DFT results

DFT (PBEsol) predicts that Al4B2N2As3P (P1) has a formation enthalpy of -0.47 eV/atom.

PBEsol+DMFT predicts that Hf2CrIn (P4/mmm) has a largest persistent d-electron local moment in the paramagnet of 0.295 μ_B, a largest instantaneous d-electron local moment of 1.876 μ_B and a quasiparticle mass enhancement 1/Z of 1.194.

GFN1-xTB (tight binding) predicts that a neutral S vacancy (site 6 of 8) in W2TiMoS8 (P3m1) (48-atom cell) has a density of states N(E) averaged over approximately EF ± 0.4 eV of 0.276 states/eV per atom.

MACE-MPA-0 (machine-learned potential) gives ordered Cu6In0.5Ga0.5Sn (P-6m2) a bulk modulus of 112 GPa.

hybrid DFT (HSE06) gives AlNi5 (10-10) (P-62m) (7.4 Å thick film) (remark: doubtful: it includes the strain energy of another functional's geometry) a surface energy per unit area of 1.74 J/m2.

DFT (PBEsol) predicts that BiNb5 (100) (Cmmm) (6.9 Å thick film) (remark: doubtful) has a density of states N(E) averaged over approximately EF ± 0.2 eV of 0.915 states/eV per atom.

r2SCAN+SOC gives the As(S) defect (site 4 of 4) in Zn5CdS4Te2 (P3m1) (on 1 of 16 sublattice sites) a theoretical maximum gap around the Fermi energy of 0.669 eV and a theoretical highest occupied to lowest unoccupied eigenvalue gap of 0.000 eV.

r2SCAN+rVV10 predicts that Ta5TiFe2 (P-4m2) has a density of states N(E) averaged over approximately EF ± 0.4 eV of 0.814 states/eV per atom.

DFT (r2SCAN) gives In4AgZr5 (110) (P4/mmm) (8.8 Å thick film) an average nearest-neighbor distance ⟨dNN⟩ of 3.045 Å, a geometric slab thickness excluding atomic radii of 6.925 Å and a smallest interatomic separation of 2.914 Å.

DFT (r2SCAN) gives ordered Hf0.75Zr0.25Fe (110) (P4/mmm) (4.4 Å thick film) an average nearest-neighbor distance ⟨dNN⟩ of 2.542 Å, a geometric slab thickness excluding atomic radii of 2.652 Å and a smallest interatomic separation of 2.532 Å.

hybrid DFT (HSE06) gives Sn3In2Ni6Sb (Pmm2) a theoretical E_gap of 0.00 eV.

DFT (r2SCAN) gives Co5Pt2Ni (R3m) a lattice constant a of 2.605 Å and a lattice parameter c of 50.08 Å.